According to DFT-LDA, Co substituting for Sc at the Σ11 (113)[1-10] symmetric tilt grain boundary of L1₂ Al3Sc (solute concentration per unit boundary area: 1.81 nm⁻²) (remark: the functionals differ on the solute's moment) has a magnetic moment of the Co solute of 0.00 μ_B.